First-principles data

Calculations on the Ru(W)⁰ defect in O4RuW (space group Cmmm, orthorhombic) (vs. pure elements, 24 atoms/cell) with revTPSS (remark: doubtful: it includes the strain energy of another functional's geometry) yield a formation energy of 2.38 eV.
With vdW-DF3-opt2, we obtain for the Au(i)⁰ defect in AsAuTe4 (space group C2/m, monoclinic) (simulation box of 36 atoms) a density of states within about 0.4 eV of the Fermi level of 0.512 states/eV per atom.
Calculations on Sn substituting for Sb (6-fold site) in a sheet of Bi2Sb2S3Se3 (1 in 12) with PBEsol (remark: doubtful) yield an ionization energy of 4.88 eV.
Calculations on CoFe2MnNi2 (space group P4mm, tetragonal) with MEAM (force field) yield an elastic constant C44 of 81.15 GPa, a Poisson's ratio (Hill average) of 0.342, a longitudinal speed of sound in a polycrystal of 5.676 km/s, a transverse speed of sound in a polycrystal of 2.779 km/s and an elastic Debye temperature of 411.6 K.